{"formula": "Co(CH2CHCH2)(CO)3 + AlH(CH3)2 → CoH(CO)3 + Al(CH2CHCH2)(CH3)2 (gas-phase ligand exchange)", "xc": "PW6B95-D3(BJ)//ωB97X-D3(BJ)", "remark": "not checked against measurements", "298 K reaction enthalpy [kJ mol⁻¹]": 42.0}
{"formula": "the gas-phase reaction Ru(dmpd)2 + SiH(NH2)3 → RuH(dmpd) + Si(NH2)3(CH(C(CH2)(CH3))2)", "case": "second reactant: a molecular model of a hydride on nitride; surface modeled: silicon nitride; dmpd: 2,4-dimethylpentadienyl", "xc": "PW6B95-D3(BJ)//ωB97X-D3(BJ)", "remark": "not checked against measurements", "298 K reaction enthalpy [kJ mol⁻¹]": 241.3}
{"formula": "gas-phase conversion of GaF3 to Ga(SiCl3)F2 via silylation by Si2Cl6 with release of SiCl3F", "xc": "PBE0-D3(BJ)//ωB97X-D3(BJ)", "remark": "not checked against measurements", "298 K reaction enthalpy [kJ mol⁻¹]": -88.9}
{"formula": "SnH3(CH3) + SiH4 → SnH4 + SiH3CH3 (gas-phase ligand exchange)", "xc": "PBE0-D3(BJ)//ωB97X-D3(BJ)", "remark": "not checked against measurements", "298 K reaction enthalpy [kJ mol⁻¹]": -20.0}
{"formula": "Hf(CH3O)4 + N2H4 → Hf(NH2NH)(CH3O)3 + CH3OH (gas-phase protonolysis)", "xc": "ωB97M-V//ωB97X-D3(BJ)", "remark": "this method missed its lab check on transition metals' reaction enthalpies", "298 K reaction enthalpy [kJ mol⁻¹]": 41.2, "Gibbs free energy of reaction at 100 °C and 1 bar [kJ mol⁻¹]": 36.2, "Gibbs free energy of reaction at 200 °C and 1 bar [kJ mol⁻¹]": 33.8, "Gibbs free energy of reaction at 300 °C and 1 bar [kJ mol⁻¹]": 31.2, "Gibbs free energy of reaction at 400 °C and 1 bar [kJ mol⁻¹]": 28.3}
{"formula": "gas-phase protolysis Ti(N(CH3)2)2Cl2 + HCOOH → Ti(N(CH3)2)(HCOO)Cl2 + HN(CH3)2", "xc": "PW6B95-D3(BJ)//ωB97X-D3(BJ)", "remark": "the same calculation in ωB97M-V missed its lab check on transition metals' reaction enthalpies", "298 K reaction enthalpy [kJ mol⁻¹]": -38.2}
{"formula": "the gas-phase addition CrO2Cl2 + N2H4 → CrO(NH2NH)(OH)Cl2", "xc": "PBE0-D3(BJ)//ωB97X-D3(BJ)", "remark": "not checked against measurements; spin-contaminated; hybrids probably favor this open-shell state too much", "298 K reaction enthalpy [kJ mol⁻¹]": -132.3}
{"formula": "gas-phase reaction Ru(EtCp)(dmpd) + Si(NH2)4 → Ru(EtCp)(NH2) + Si(NH2)3(CH(C(CH2)(CH3))2)", "case": "second reactant: a molecular model of an amino group; surface modeled: silicon nitride; dmpd: 2,4-dimethylpentadienyl", "xc": "ωB97M-V//ωB97X-D3(BJ)", "remark": "not checked against measurements", "298 K reaction enthalpy [kJ mol⁻¹]": 291.2, "Gibbs free energy of reaction at 100 °C and 1 bar [kJ mol⁻¹]": 268.5, "Gibbs free energy of reaction at 200 °C and 1 bar [kJ mol⁻¹]": 263.3, "Gibbs free energy of reaction at 300 °C and 1 bar [kJ mol⁻¹]": 258.1, "Gibbs free energy of reaction at 400 °C and 1 bar [kJ mol⁻¹]": 253.0}
{"formula": "gas-phase conversion of MoBr4 to Mo(SiCl3)Br3 via silylation by Si2Cl6 with release of SiBrCl3", "xc": "PBE0-D3(BJ)//ωB97X-D3(BJ)", "remark": "not checked against measurements", "298 K reaction enthalpy [kJ mol⁻¹]": 0.8}
{"formula": "gas-phase protolysis Ti(CH3)2Cp2 + CH3OH → Ti(CH3O)(CH3)2Cp + CpH", "xc": "PW6B95-D3(BJ)//ωB97X-D3(BJ)", "remark": "the same calculation in ωB97M-V missed its lab check on transition metals' reaction enthalpies", "298 K reaction enthalpy [kJ mol⁻¹]": 6.8}
{"formula": "Al(CH3)Cl2 + HCl → AlCl3 + CH4 (gas-phase protonolysis)", "xc": "PW6B95-D3(BJ)//ωB97X-D3(BJ)", "298 K reaction enthalpy [kJ mol⁻¹]": -141.2}
{"formula": "gas-phase oxidative addition Ir(EtCp) + GeH4 → IrH(EtCp)(GeH3)", "xc": "PW6B95-D3(BJ)//ωB97X-D3(BJ)", "remark": "the same calculation in ωB97M-V missed its lab check on transition metals' reaction enthalpies; strong spin-orbit coupling is left out", "298 K reaction enthalpy [kJ mol⁻¹]": -303.7}
{"formula": "gas-phase reaction Al(CH3CH(CH3)O)(CH3)2 + Si(OH)3(Si(OH)3) → Al(CH3CH(CH3)O)(Si(OH)3)(CH3) + Si(OH)3(CH3)", "case": "second reactant: a molecular model of an oxygen vacancy, which is an Si-Si bond; surface modeled: silica", "xc": "CCSD(T)//ωB97X-D3(BJ)", "remark": "not checked against measurements; the pair has a much lower bound form, so the molecule may stay on the site instead", "298 K reaction enthalpy [kJ mol⁻¹]": -11.6}
{"formula": "gas-phase protolysis Nb(N(CH3)2)5 + CH3CH(CH3)OH → Nb(CH3CH(CH3)O)(N(CH3)2)4 + HN(CH3)2", "xc": "ωB97M-V//ωB97X-D3(BJ)", "remark": "this method missed its lab check on transition metals' reaction enthalpies", "298 K reaction enthalpy [kJ mol⁻¹]": -62.2, "Gibbs free energy of reaction at 100 °C and 1 bar [kJ mol⁻¹]": -63.3, "Gibbs free energy of reaction at 200 °C and 1 bar [kJ mol⁻¹]": -62.3, "Gibbs free energy of reaction at 300 °C and 1 bar [kJ mol⁻¹]": -61.0, "Gibbs free energy of reaction at 400 °C and 1 bar [kJ mol⁻¹]": -59.5}
{"formula": "gas-phase reaction Hf(CH3O)(MeCp)2(CH3) + cyclo[CH2SiH2CH2SiH2] → Hf(CH2SiH2CH2SiH2OCH3)(MeCp)2(CH3)", "case": "second reactant: a molecular model of a carbosilane ring of two Si; surface modeled: a low-k organosilicate", "xc": "ωB97M-V//ωB97X-D3(BJ)", "remark": "not checked against measurements", "298 K reaction enthalpy [kJ mol⁻¹]": -49.7, "Gibbs free energy of reaction at 100 °C and 1 bar [kJ mol⁻¹]": 20.7, "Gibbs free energy of reaction at 200 °C and 1 bar [kJ mol⁻¹]": 40.3, "Gibbs free energy of reaction at 300 °C and 1 bar [kJ mol⁻¹]": 59.9, "Gibbs free energy of reaction at 400 °C and 1 bar [kJ mol⁻¹]": 79.5}
{"formula": "the gas-phase ligand exchange Al(C2H5)2(CH3) + Zn(C2H5)2 → Al(C2H5)3 + Zn(C2H5)(CH3)", "xc": "CCSD(T)//ωB97X-D3(BJ)", "remark": "not checked against measurements", "298 K reaction enthalpy [kJ mol⁻¹]": -0.7}
{"formula": "the gas-phase abstraction Ir(MeCp)(chd) + F → Ir(cyclo[C(CH2)CHCHCHCH])(chd) + HF", "case": "chd: 1,3-cyclohexadiene", "xc": "ωB97M-V//ωB97X-D3(BJ)", "remark": "this method missed its lab check on transition metals' reaction enthalpies", "298 K reaction enthalpy [kJ mol⁻¹]": -171.4, "Gibbs free energy of reaction at 100 °C and 1 bar [kJ mol⁻¹]": -177.5, "Gibbs free energy of reaction at 200 °C and 1 bar [kJ mol⁻¹]": -179.4, "Gibbs free energy of reaction at 300 °C and 1 bar [kJ mol⁻¹]": -181.3, "Gibbs free energy of reaction at 400 °C and 1 bar [kJ mol⁻¹]": -183.4}
{"formula": "NbCl5 + CH3SH → Nb(CH3S)Cl4 + HCl (gas-phase protonolysis)", "xc": "CCSD(T)//ωB97X-D3(BJ)", "remark": "the same calculation in ωB97M-V missed its lab check on transition metals' reaction enthalpies", "298 K reaction enthalpy [kJ mol⁻¹]": 2.9}
{"formula": "SiH(N(CH3)2)3(g) + GeH4(g) → SiH2(N(CH3)2)2(g) + GeH3N(CH3)2(g)", "xc": "ωB97M-V//ωB97X-D3(BJ)", "remark": "not checked against measurements", "298 K reaction enthalpy [kJ mol⁻¹]": 76.2, "Gibbs free energy of reaction at 100 °C and 1 bar [kJ mol⁻¹]": 60.6, "Gibbs free energy of reaction at 200 °C and 1 bar [kJ mol⁻¹]": 56.1, "Gibbs free energy of reaction at 300 °C and 1 bar [kJ mol⁻¹]": 51.5, "Gibbs free energy of reaction at 400 °C and 1 bar [kJ mol⁻¹]": 46.8}
{"formula": "formation of Ni(C2H5)I(PF3)3 from Ni(PF3)3 and CH3CH2I by gas-phase oxidative addition", "xc": "PBE0-D3(BJ)//ωB97X-D3(BJ)", "remark": "the same calculation in ωB97M-V missed its lab check on transition metals' reaction enthalpies; the path may end in a higher isomer of the product", "298 K reaction enthalpy [kJ mol⁻¹]": -53.9}
{"formula": "Ti(NH2)F3 + NH3 → Ti(NH2)2F2 + HF (gas-phase protonolysis)", "xc": "PW6B95-D3(BJ)//ωB97X-D3(BJ)", "remark": "the same calculation in ωB97M-V missed its lab check on transition metals' reaction enthalpies", "298 K reaction enthalpy [kJ mol⁻¹]": 98.1}
{"formula": "gas-phase protolysis Rh(C2H4)2(acac) + N2H4 → Rh(NH2NH)(C2H4)2 + Hacac", "case": "Hacac: acetylacetone (enol), acac: acetylacetonate", "xc": "ωB97M-V//ωB97X-D3(BJ)", "remark": "this method missed its lab check on transition metals' reaction enthalpies", "298 K reaction enthalpy [kJ mol⁻¹]": 96.0, "Gibbs free energy of reaction at 100 °C and 1 bar [kJ mol⁻¹]": 84.8, "Gibbs free energy of reaction at 200 °C and 1 bar [kJ mol⁻¹]": 81.3, "Gibbs free energy of reaction at 300 °C and 1 bar [kJ mol⁻¹]": 77.9, "Gibbs free energy of reaction at 400 °C and 1 bar [kJ mol⁻¹]": 74.3}
{"formula": "the gas-phase protolysis GeCl4 + H2O2 → GeCl3OOH + HCl", "xc": "CCSD(T)//ωB97X-D3(BJ)", "298 K reaction enthalpy [kJ mol⁻¹]": 25.0}
{"formula": "abstraction reaction NH2 + Sb(N(CH3)2)3 → Sb(CH3NCH2)(N(CH3)2)2 + NH3 (gas phase)", "xc": "PBE0-D3(BJ)//ωB97X-D3(BJ)", "298 K reaction enthalpy [kJ mol⁻¹]": -72.5}